| Formula | Symmetry | Method | Result |
|---|---|---|---|
| tetragonal Ag2Cu | I4/mmm, tetragonal | HISS | atomic volume 15.9 Å³/atom |
| monoclinic LaS3Se2TeTl3Y2 | Cm, monoclinic | DFT (r2SCAN) | ρ 6.081 g/cm3; mean NN distance 2.931 Å; a 7.302 Å; cell parameter along the b axis 12.69 Å; c 8.119 Å; cell angle beta (conventional cell) 107.8 degrees |